Interstitial H (charge -1; 1.5 Å into the amorphous SiO2 from the interface at the Si face (0001) of 4H-SiC; nearest its centre are H at 0.0 Å, C at 1.1 Å and H at 1.7 Å) in a stack of nitrided SiO2/4H-SiC (polar faces) was studied in PBEsol on HSE06 geometries (remark: atoms' shifts narrowly missed their lab check; one small model of the interface; includes a wider rearrangement of the stack; atoms move off their sites), where its change in initial-state C 1s binding energy caused by the defect at one atom 1.1 Å from its centre equals -1.42 eV, its initial-state ΔBE(Si 2p) due to the defect (avg. of 2 atoms, 2.5 Å from defect center) equals -0.46 eV, its change in initial-state O 1s binding energy caused by the defect at one atom 2.5 Å from its centre equals -0.50 eV, its change in initial-state Si 2p binding energy caused by the defect at one atom 2.7 Å from its centre equals -1.81 eV, its change in initial-state C 1s binding energy caused by the defect at one atom 2.8 Å from its centre equals 0.69 eV and its change in initial-state Si 2p binding energy caused by the defect at one atom 3.0 Å from its centre equals -0.27 eV.